First-principles data

| Compound | Space group | Method | Remark | ΔH$_{mix}$ relative to ZnSnP$_{2}$ (I$\bar{4}$2d) and ZnSiP$_{2}$ (I$\bar{4}$2d) [meV per atom] |
|---|---|---|---|---|
| ordered ZnSn$_{0.5}$Si$_{0.5}$P$_{2}$ | C2, #5 | M06-SX | doubtful: it includes the strain energy of another functional's geometry | 5.550 |